PET-OMAD-S (machine-learned potential) predicts that In2BPBi2 in I-4m2 has an average volume per atom of 27.4 Å³/atom. PET-OMat-S (machine-learned potential) gives TiNiPt2Al2 in Amm2 an average volume per atom of 14.4 Å³/atom.